Computed values

one-shot HSE06 on r2SCAN+rVV10 orbitals and geometries predicts that a vacuum-separated HfO2 (111) slab containing 2 cation planes and constructed from the non-centrosymmetric orthorhombic structure (space group Pca2_1) (polar axis c, bare) (remark: not checked against measurements; includes the effect of the field from its faces' net charge) has a surface excess energy per unit area relative to the parent crystal, averaged over both sides of 1.229 J/m^2 and a relative energy ΔE referenced to monoclinic P21/c bulk of 933.4 meV per cation.
one-shot HSE06 on r2SCAN+rVV10 orbitals and geometries gives a free-standing (011) film of 8 cation layers cut from polar orthorhombic (Pca21) Hf0.5Zr0.5O2 (polar axis c, Hf and Zr in alternate planes, 1×2 cell, with 3 × (OH⁻ added on the positive face and H⁺ added on the negative face) per 75 Å² cell) (remark: not checked against measurements; includes the effect of the field from its faces' net charge; it may have no barrier to the lower form; only metastable) a surface excess energy per unit area relative to the parent crystal and gaseous H2O at 0 K, averaged over both sides of 0.959 J/m^2 and an energy measured from the monoclinic (P21/c) bulk and a reservoir of free H2O at 0 K of 346.6 meV per cation.
r2SCAN+rVV10 predicts that a vacuum-separated ZrO2 (011) slab containing 8 cation planes and constructed from the non-centrosymmetric orthorhombic structure (space group Pca2_1) (polar axis c, with 3 × (O replaced by 2 F) on each face per 38 Å² cell) (remark: not checked against measurements; includes the effect of the field from its faces' net charge) has a slab excess energy over the bulk crystal and isolated HF and H2O at 0 K, divided by the combined area of both faces of -0.657 J/m^2 and an energy measured from bulk monoclinic (P21/c) and reservoirs of free HF and H2O at 0 K of -159.3 meV per cation.